{"compound": "Mg₂FeSbO₆", "space_group": "No. 11", "method": "HSE06", "calculated smallest valence-to-conduction band separation at the same k-point [eV]": 3.81, "calculated Eg^SOC [eV]": 3.80}
{"compound": "RbMnCr2O8", "space_group": "P-1", "method": "HSE06", "calculated smallest valence-to-conduction band separation at the same k-point [eV]": 2.69}
{"compound": "MgSn₂O₂(PO₄)₂", "space_group": "No. 43", "method": "HSE06", "calculated smallest valence-to-conduction band separation at the same k-point [eV]": 4.78, "calculated Eg^SOC [eV]": 4.78, "calculated SOC-corrected minimum direct gap [eV]": 4.78}
{"compound": "KSr(NH₂)₃", "space_group": "No. 14", "method": "HSE06", "calculated smallest valence-to-conduction band separation at the same k-point [eV]": 3.62, "calculated Eg^SOC [eV]": 3.55}
{"compound": "KCaP₃O₉", "space_group": "No. 62", "method": "HSE06", "calculated smallest valence-to-conduction band separation at the same k-point [eV]": 7.23, "calculated Eg^SOC [eV]": 7.15}
{"compound": "Na₂Sc₂NpS₆", "space_group": "No. 12", "method": "HSE06", "calculated smallest valence-to-conduction band separation at the same k-point [eV]": 2.98}
{"compound": "ordered Zr₀.₇₅Ti₀.₂₅O₂", "space_group": "No. 121", "method": "GW (G₀W₀@r²SCAN)", "calculated smallest valence-to-conduction band separation at the same k-point [eV]": 5.57, "VBM quasiparticle weight Z": 0.76, "quasi-particle pole strength at the conduction band bottom": 0.75, "calculated Eg^SOC [eV]": 5.52, "calculated SOC-corrected minimum direct gap [eV]": 5.57}
{"compound": "Cu₃F₈", "space_group": "No. 14", "method": "HSE06", "calculated smallest valence-to-conduction band separation at the same k-point [eV]": 2.51}